Simulation summary

* CH<sub>2</sub>CHOH_ads on nickel (111): r2SCAN+rVV10//rev-vdW-DF2 (remark: the same calculation in rev-vdW-DF2 missed its lab check on binding energies) harmonic free energy of adsorption at 10 Pa (200 °C) 0.01 eV, harmonic free energy of adsorption at 10 Pa (300 °C) 0.27 eV, harmonic free energy of adsorption at 10 Pa (400 °C) 0.53 eV
* C2H2 adsorbed on Si-terminated HfSi(210) (axes b < c < a): RPBE//rev-vdW-DF2 (remark: the same calculation in rev-vdW-DF2 missed its lab check on binding energies) harmonic free energy of adsorption at 10 Pa (200 °C) -0.35 eV, harmonic free energy of adsorption at 10 Pa (300 °C) -0.09 eV, harmonic free energy of adsorption at 10 Pa (400 °C) 0.17 eV
* H2O2 adsorbed on Rh(111): rev-vdW-DF2 (remark: this method missed its lab check on binding energies; some starts fell apart, so it may be short-lived) harmonic free energy of adsorption at 10 Pa (200 °C) 0.47 eV, harmonic free energy of adsorption at 10 Pa (300 °C) 0.69 eV, harmonic free energy of adsorption at 10 Pa (400 °C) 0.91 eV
* adsorbed CH<sub>3</sub>NCCH<sub>2</sub> on Si-terminated CoSi<sub>2</sub>(111): r2SCAN+rVV10//rev-vdW-DF2 (remark: the same calculation in rev-vdW-DF2 missed its lab check on binding energies) harmonic free energy of adsorption at 10 Pa (200 °C) -1.30 eV, harmonic free energy of adsorption at 10 Pa (300 °C) -1.00 eV, harmonic free energy of adsorption at 10 Pa (400 °C) -0.71 eV
* Rh(CH<sub>2</sub>CHCH<sub>2</sub>)(CO)<sub>2</sub> adsorbed on the Al/Rh-terminated RhAl(110) surface: optB88-vdW//rev-vdW-DF2 (remark: the same calculation in rev-vdW-DF2 missed its lab check on binding energies) harmonic free energy of adsorption at 10 Pa (200 °C) -1.42 eV, harmonic free energy of adsorption at 10 Pa (300 °C) -1.13 eV, harmonic free energy of adsorption at 10 Pa (400 °C) -0.83 eV
* MoOBr3 adsorbed on Si-terminated Mo3Si(110): optB88-vdW//rev-vdW-DF2 (remark: the same calculation in rev-vdW-DF2 missed its lab check on binding energies; some starts fell apart, so it may be short-lived) harmonic free energy of adsorption at 10 Pa (200 °C) -1.95 eV, harmonic free energy of adsorption at 10 Pa (300 °C) -1.63 eV, harmonic free energy of adsorption at 10 Pa (400 °C) -1.32 eV
* Al(dmap)Cl2 adsorbed on Al/Ni-terminated NiAl(110), dmap: 1-dimethylamino-2-propoxide: rev-vdW-DF2 (remark: this method missed its lab check on binding energies; an adsorbate has partly split) harmonic free energy of adsorption at 10 Pa (200 °C) -0.34 eV, harmonic free energy of adsorption at 10 Pa (300 °C) -0.06 eV, harmonic free energy of adsorption at 10 Pa (400 °C) 0.22 eV
* CH4 adsorbed on Mo/Si-terminated tetragonal MoSi2(110): rev-vdW-DF2 (remark: this method missed its lab check on binding energies) harmonic free energy of adsorption at 10 Pa (200 °C) 0.67 eV, harmonic free energy of adsorption at 10 Pa (300 °C) 0.85 eV, harmonic free energy of adsorption at 10 Pa (400 °C) 1.02 eV